| compound | space group | method | result |
|---|---|---|---|
| Fe4Al | I4/m | r²SCAN, with independent particles | film's extinction coefficient k at 193 nm 1.37; film's refractive index n at 193 nm 1.74; thickness for an optical density of 3 at 193 nm 78 nm |
| orthorhombic Sm2Ru | Pnma | r²SCAN, with independent particles | film's extinction coefficient k at 193 nm 2.11; film's refractive index n at 193 nm 1.06; thickness for an optical density of 3 at 193 nm 53 nm |
| K6ZnSe4 | P63mc | r²SCAN with the gap of HSE06, with independent particles | film's extinction coefficient k at 193 nm 1.39; film's refractive index n at 193 nm 2.01 |
| Sc3SbTe2 | R-3m | r²SCAN+rVV10, with independent particles | film's extinction coefficient k at 193 nm 2.01; film's refractive index n at 193 nm 1.82 |
| In2SnBi2 | C2/m | r²SCAN+rVV10, with independent particles | film's extinction coefficient k at 193 nm 1.93; film's refractive index n at 193 nm 0.33 |
| hexagonal WB4 | P63/mmc | r²SCAN, with independent particles | film's extinction coefficient k at 193 nm 1.70; film's refractive index n at 193 nm 2.72 |
| monoclinic Li2Ni3F8 | C2/m | r²SCAN+U with the gap of HSE06, with independent particles | film's extinction coefficient k at 193 nm 0.02; film's refractive index n at 193 nm 1.64 |
| pyrite-type PdN2 | Pa-3 | r²SCAN, with independent particles | film's extinction coefficient k at 193 nm 0.72; film's refractive index n at 193 nm 0.53 |
| orthorhombic YAuGa | Pnma | r²SCAN, with independent particles | film's extinction coefficient k at 193 nm 2.12; film's refractive index n at 193 nm 1.33; thickness for an optical density of 3 at 193 nm 52 nm |
| WMo | Cmmm | r²SCAN, with independent particles | film's extinction coefficient k at 193 nm 3.42; film's refractive index n at 193 nm 1.20; thickness for an optical density of 3 at 193 nm 31 nm |
| LaRh6SiAs3 | P-6m2 | r²SCAN, with independent particles | film's extinction coefficient k at 193 nm 1.88; film's refractive index n at 193 nm 1.89 |
| Ir2InGa2 | P4/nmm | r²SCAN, with independent particles | film's extinction coefficient k at 193 nm 2.12; film's refractive index n at 193 nm 1.64; thickness for an optical density of 3 at 193 nm 51 nm |
| rhombohedral Sc2BiSe | R-3m | r²SCAN+rVV10, with independent particles | film's extinction coefficient k at 193 nm 1.73; film's refractive index n at 193 nm 1.61 |
| cubic Hg2Ir2O7 | Fd-3m | r²SCAN, with independent particles | film's extinction coefficient k at 193 nm 1.10; film's refractive index n at 193 nm 1.71 |
| tetragonal VMo2O6 | P42/mnm | r²SCAN+U, with independent particles | film's extinction coefficient k at 193 nm 1.26; film's refractive index n at 193 nm 2.13 |
| NaNd3Te4 | P63/mmc | r²SCAN+rVV10, with independent particles | film's extinction coefficient k at 193 nm 1.93; film's refractive index n at 193 nm 1.71 |
| D019 Ti3In | P63/mmc | r²SCAN, with independent particles | film's extinction coefficient k at 193 nm 2.11; film's refractive index n at 193 nm 1.88; thickness for an optical density of 3 at 193 nm 50 nm |
| cubic Cu6ScO8 | Fm-3m | r²SCAN+U with the gap of HSE06, with independent particles | film's extinction coefficient k at 193 nm 0.59; film's refractive index n at 193 nm 1.86 |
| rock salt YSb | - | r²SCAN+rVV10, with independent particles | film's extinction coefficient k at 193 nm 1.79; film's refractive index n at 193 nm 1.66 |
| antiperovskite Ba3SnO | Pm-3m | r²SCAN+rVV10, with independent particles | film's extinction coefficient k at 193 nm 1.13; film's refractive index n at 193 nm 0.89 |
| monoclinic BiIn2O5 | C2/c | r²SCAN, with independent particles | film's extinction coefficient k at 193 nm 1.00; film's refractive index n at 193 nm 2.15; thickness for an optical density of 3 at 193 nm 105 nm |
| In2BiTe | R-3m | r²SCAN+rVV10, with independent particles | film's extinction coefficient k at 193 nm 1.81; film's refractive index n at 193 nm 1.13 |
| tetragonal MgZr8 | I4/mmm | r²SCAN, with independent particles | film's extinction coefficient k at 193 nm 1.83; film's refractive index n at 193 nm 0.85; thickness for an optical density of 3 at 193 nm 63 nm |
| monoclinic Mg3Ag6Ga | P21/m | r²SCAN, with independent particles | film's extinction coefficient k at 193 nm 1.33; film's refractive index n at 193 nm 0.81 |
| trigonal Mg2Ga2S5 | P-3m1 | r²SCAN+rVV10 with the gap of HSE06, with independent particles | film's extinction coefficient k at 193 nm 1.76; film's refractive index n at 193 nm 3.03 |
| rhombohedral In3Te2Se2 | R-3m | r²SCAN+rVV10, with independent particles | film's extinction coefficient k at 193 nm 2.17; film's refractive index n at 193 nm 1.31; thickness for an optical density of 3 at 193 nm 51 nm |
| clinopyroxene CaCoSi2O6 | - | r²SCAN+U with the gap of HSE06, with independent particles | film's extinction coefficient k at 193 nm 0.08; film's refractive index n at 193 nm 1.98 |
| cubic BaSrZnWO6 | F-43m | r²SCAN with the gap of HSE06, with independent particles | film's extinction coefficient k at 193 nm 1.50; film's refractive index n at 193 nm 2.23 |
| tetragonal LaIrGeO | P4/nmm | r²SCAN, with independent particles | film's extinction coefficient k at 193 nm 1.59; film's refractive index n at 193 nm 2.09; thickness for an optical density of 3 at 193 nm 66 nm |
| rhombohedral Sb8Te3 | R-3m | r²SCAN+rVV10, with independent particles | film's extinction coefficient k at 193 nm 1.58; film's refractive index n at 193 nm 1.01 |
| orthorhombic BaMnS2 | Pnma | r²SCAN with the gap of HSE06, with independent particles | film's extinction coefficient k at 193 nm 1.03; film's refractive index n at 193 nm 2.36 |
| orthorhombic BaPdCuAl5 | Imm2 | r²SCAN, with independent particles | film's extinction coefficient k at 193 nm 1.77; film's refractive index n at 193 nm 0.90; thickness for an optical density of 3 at 193 nm 64 nm |